{"compound": "w-ZnO with 2.08% Sn and 2.08% compensating vacancies on the cation sublattice", "system": "stress-free, one quasi-random Zn46SnO48 cell", "method": "r²SCAN+rVV10", "crystal density [g/cm^3]": 5.726, "effective polar phonon wavenumber perpendicular to c [cm-1]": 394, "ω_eff,∥ of the polar phonons (∥ c) [cm-1]": 365}